A Co_Cu center in Ca1 Cu2 Mg2 (space group I4/mmm, no. 139) (1 of 10 replaced) was studied in HSE06 hybrid DFT (remark: doubtful: it includes the strain energy of another functional's geometry), where its substitution energy equals 1.75 eV.

The (110) surface of B2 ScIr (space group Pm-3m) (11.3 Å film) was studied in HISS, where its theoretical band gap equals 0.00 eV.

Within MS-PBEl, a V_Ir× center in Ga1 Ir1 O4 (space group I41md, no. 109) (supercell size: 24 atoms) is found to have a density of states within about 0.4 eV of the Fermi level of 0.526 states/eV per atom.

Within PET-OMat-S (machine-learned potential), Al3 Hf2 Ni1 Pt2 Ti1 (space group Amm2, no. 38) is found to have a volume of 16.5 Å³ per atom.